| Compound | System | Functional | Remark | ¹⁷O quadrupole coupling C_Q (eQV_zz/h) [MHz] | Quadrupole asymmetry parameter η |
|---|---|---|---|---|---|
| low-density a-InGaZnO₄ (ρ = 4.75 g/cm³) | O atom (bonded to 1 In and 2 Ga; 3.98 Å from the defect) at an O vacancy holding two H (charge +2; as one H on metal and a hydroxyl; the missing O was bonded to 2 In and 1 Ga; nearest metals Ga at 1.7 Å, In at 2.0 Å, In at 2.4 Å, Ga at 3.3 Å and Zn at 3.8 Å) | r²SCAN | such values missed their lab check; a learned potential made the glass | 5.10 | 0.80 |